Formula  Space group  Functional  Remark  Highest optical phonon frequency at Γ [1/cm]
ordered InP₀.₅Sb₀.₅  R3m  MACE-MPA-0 (machine-learned potential)  without LO-TO splitting  277
NiPdGeSi  Pmn2₁  MACE-MPA-0 (machine-learned potential)  without LO-TO splitting  371
Al₂GaLi₃O₆  C2/m  SevenNet-0 (machine-learned potential)  without LO-TO splitting  654
Mo₂ZrN₃  Cmc2₁  MACE-MPA-0 (machine-learned potential)  without LO-TO splitting  574